Computed values

bare cubic TaN(100), distorted, reaction butanal → C4H7O* + H* (by C-H scission, with the H going to the surface's N), 1.54 nm² surface unit cell by r²SCAN+rVV10 (remark: its electronic state is in doubt; the ideal slab's distortion is peculiar to this cell) => length of the new H-N bond in the product 1.02 Å